Within PBEsol on HSE06 geometries, a Mn substitutional on Al (Mn(Al)) in AlN (charge -1, spin 5/2, about C3v symmetry, nucleus: Al with 4 N at 1.84 to 1.91 Å, 3.12 Å from the atom with the most spin, mean of 6 alike) is found to have a quadrupole coupling eQVzz/h of ²⁷Al of -4.33 MHz and a net spin on the atom (in its Voronoi cell) of 0.017 electrons.